Ca2NI (R-3m), uniaxial [11-20] strain of -3% by CHGNet 0.3.0 (machine-learned potential) -> energy relative to the unstrained cell 5.442 meV/atom, uniaxial stress, positive in tension -2.604 GPa
ferroelectric LiNbO3 (R3c), +2% uniaxial strain along [11-20], other dimensions held by PET-MAD-S 1.6+D3(BJ) (machine-learned potential) -> energy relative to the unstrained cell 2.475 meV/atom, uniaxial stress, positive in tension 3.742 GPa
Co7Fe (Fmmm), ε_biax = -3% in the (010) plane, all other strains zero by MACE-MPA-0 (machine-learned potential) -> energy relative to the unstrained cell 28.36 meV/atom, mean in-plane stress, positive in tension -15.37 GPa
ordered Zr0.2Ti0.8N (C2/m), uniaxial [010] strain of -2% by GFN1-xTB (tight binding) -> energy relative to the unstrained cell 3.378 meV/atom, uniaxial stress, positive in tension -7.060 GPa
AlGaNP (P3m1), uniaxial [11-20] strain of -2% by DFT-PBEsol -> energy relative to the unstrained cell 2.389 meV/atom, uniaxial stress, positive in tension -2.505 GPa
WMoO6 (P21), +1.12% shear strain between [100] and [010] by PET-OMat-S (machine-learned potential) -> energy relative to the unstrained cell 0.295 meV/atom, shear stress 0.617 GPa
TiCrCN (P4/mmm), uniaxial [100] strain of -1% by PET-OMat-S (machine-learned potential) (remark: not the ground state) -> energy relative to the unstrained cell 0.737 meV/atom, uniaxial stress, positive in tension -2.523 GPa
ZnTlY3P4 (P-43m), biaxial ε∥ = -0.8%, (001) plane by PET-OMAD-S (machine-learned potential) -> energy relative to the unstrained cell 0.724 meV/atom, mean in-plane stress, positive in tension -0.497 GPa
wurtzite InAs (P6_3mc), biaxial ε∥ = -1%, (0001) plane by DFT-PBEsol -> energy relative to the unstrained cell 2.334 meV/atom, mean in-plane stress, positive in tension -1.219 GPa
MoSeTe (R3m), shear strain of +1.5% between the [1-100] and [0001] directions by SevenNet-0+D3(BJ) (machine-learned potential) -> energy relative to the unstrained cell 0.171 meV/atom, shear stress 0.160 GPa
δ2-MoN, uniaxial [1-100] strain of +1% by PET-OMAD-S (machine-learned potential) -> energy relative to the unstrained cell 1.106 meV/atom, uniaxial stress, positive in tension 3.634 GPa
Sn2CdAu (P-6m2), uniaxial [11-20] strain of +2.4% by SevenNet-l3i5 (machine-learned potential) -> energy relative to the unstrained cell 0.650 meV/atom, uniaxial stress, positive in tension 0.335 GPa
Cu3Co7 (Amm2), uniaxial [010] strain of -2% by MEAM (force field) -> energy relative to the unstrained cell 3.279 meV/atom, uniaxial stress, positive in tension -4.681 GPa
rhombohedral GeSe (R3m), +2% biaxial strain in the (0001) plane by PET-MAD-S 1.6 (machine-learned potential) (remark: doubtful: it relaxed to a cell whose proportions differ from the given one's by over 8%) -> energy relative to the unstrained cell 4.089 meV/atom, mean in-plane stress, positive in tension 1.328 GPa
ordered Mg0.25Zn0.75O (P3m1), biaxial ε∥ = +1.2%, (0001) plane by rigid-ion Morse (force field) -> energy relative to the unstrained cell 1.697 meV/atom, mean in-plane stress, positive in tension 1.833 GPa
Cd2PCl, atomically thin sheet, in-plane uniaxial ε = +0.8%, ⊥ shortest lattice translation by PET-MAD-S 1.6+D3(BJ) (machine-learned potential) -> energy relative to the unstrained cell 0.185 meV/atom, uniaxial stress, positive in tension 0.225 N/m
cubic TiBaO3 (Pm-3m), uniaxial [001] strain of +2% by DFT (LDA) -> energy relative to the unstrained cell 3.912 meV/atom, uniaxial stress, positive in tension 5.180 GPa
AsTe (Fm-3m), biaxial ε∥ = +1%, (111) plane by DFT-PBEsol -> energy relative to the unstrained cell 0.532 meV/atom, mean in-plane stress, positive in tension 0.543 GPa
SnTe (Cmcm), uniaxial [100] strain of -1.5% by rev-vdW-DF2 -> energy relative to the unstrained cell 0.986 meV/atom, uniaxial stress, positive in tension -0.664 GPa
Ni2PtTiSi4 (Pm), uniaxial [001] strain of +1.5% by PET-OMat-S (machine-learned potential) (remark: doubtful: it relaxed to a cell whose proportions differ from the given one's by over 8%) -> energy relative to the unstrained cell 0.974 meV/atom, uniaxial stress, positive in tension 1.595 GPa
ordered MoSe0.5Te1.5 (Imm2), biaxial ε∥ = -1%, (010) plane by DFT (LDA) -> energy relative to the unstrained cell 2.665 meV/atom, mean in-plane stress, positive in tension -1.859 GPa
ordered Mg0.4Zn0.6O (R3m), biaxial ε∥ = +0.8%, (0001) plane by PET-OMat-S (machine-learned potential) -> energy relative to the unstrained cell 1.163 meV/atom, mean in-plane stress, positive in tension 1.874 GPa
InGa2N3 (R3), uniaxial [0001] strain of -0.8% by PET-OMat-S (machine-learned potential) -> energy relative to the unstrained cell 0.704 meV/atom, uniaxial stress, positive in tension -2.095 GPa
TiZrBa2O6 (P4/mmm), +2.4% uniaxial deformation along [110], cell otherwise fixed by MACE-MPA-0+D3(BJ) (machine-learned potential) -> energy relative to the unstrained cell 6.979 meV/atom, uniaxial stress, positive in tension 6.485 GPa